Calculated properties

[LDA] rock-salt-structured MgO with Mg-site Be substitution (2 in 16 f.u.), one quasi-random cell, (111) film at 0% biaxial strain, space group Cm, pseudocubic axes a ≤ b ≤ c, single domain at 0 K and fixed strain (remark: not checked against measurements; r2SCAN+rVV10 misses the rise in permittivity seen in real (Be,Mg)O films): secant permittivity along the film normal between ±1 MV/cm = 9.59, field-induced polarization perpendicular to the film at 1 MV/cm = 0.76 μC cm⁻², out-of-plane energy storage density at 1 MV/cm = 0.38 J/cm³